amorphous SiO2 with 4.1 OH per nm², reaction O-H* + O-SiH2I* → (O)2SiH2* + HI (later ligand exchange; following O-H* + SiH2I2 → O-SiH2I* + HI; the grafted Si is bonded to one O of the surface), 1.45 nm² cell / transition-state theory on ωB97M-V//r²SCAN+rVV10 with a CCSD(T) cluster correction (remark: r2SCAN+rVV10 missed its lab check on barriers; one patch of a glass that a learned potential made) / log10 k (k in s⁻¹) at 100 °C -0.6 / log10 k (k in s⁻¹) at 200 °C 1.8 / log10 k (k in s⁻¹) at 300 °C 3.4 / log10 k (k in s⁻¹) at 400 °C 4.5
clean Si(001)-2×1, strained by +3.0% in its plane, reaction SiHCl3(g) → SiHCl2* + Cl* (dissociative adsorption; the two halves go to the two atoms of one dimer) at whichever two nearby dimer atoms give the lowest path (bare Si and bare Si), 2.51 nm² cell / transition-state theory on rev-vdW-DF2//r²SCAN+rVV10 (remark: r2SCAN+rVV10 missed its lab check on barriers; a barrierless path may exist) / log10 of the rate coefficient in s⁻¹ for crossing the barrier out of the adsorbed state at 800 °C 11.3 / log10 of the rate coefficient in s⁻¹ for crossing the barrier out of the adsorbed state at 1000 °C 11.4
β-Si3N4(0001) with 6.0 NH2 and 6.0 NH per nm², etch step (*N)2(*NH)SiCl + HF(g) + H2O(g) → (*N)2(*NH)SiF + HCl(g) + H2O(g) (HF replacing Cl, with H2O as the proton's relay), 1.50 nm² cell / transition-state theory on HSE06-D3(BJ)//r²SCAN+rVV10 with a ωB97M-V cluster correction (remark: r2SCAN+rVV10 missed its lab check on barriers) / common logarithm of the rate coefficient in s⁻¹ for crossing the barrier from the adsorbed state at 25 °C -16.5 / common logarithm of the rate coefficient in s⁻¹ for crossing the barrier from the adsorbed state at 250 °C -3.8 / common logarithm of the rate coefficient in s⁻¹ for crossing the barrier from the adsorbed state at 600 °C 3.0
monoclinic HfO2(-111) ALD starting surface with 2.3 terminal hydroxyls and 2.3 bridging hydroxyls (OH) per nm², reaction O-H* + Hf(MeCp)2Me(OMe) → O-Hf(MeCp)2(OMe)* + CH4 (first ligand exchange), periodic surface cell, 1.31 nm² / transition-state theory on HSE06-D3(BJ)//r²SCAN+rVV10 (remark: r2SCAN+rVV10 missed its lab check on barriers; a higher saddle may lie on the way; other bonds change too) / log10 of the rate coefficient in s⁻¹ for crossing the barrier out of the adsorbed state at 100 °C 3.5 / log10 of the rate coefficient in s⁻¹ for crossing the barrier out of the adsorbed state at 200 °C 5.6 / log10 of the rate coefficient in s⁻¹ for crossing the barrier out of the adsorbed state at 300 °C 6.9 / log10 of the rate coefficient in s⁻¹ for crossing the barrier out of the adsorbed state at 400 °C 7.9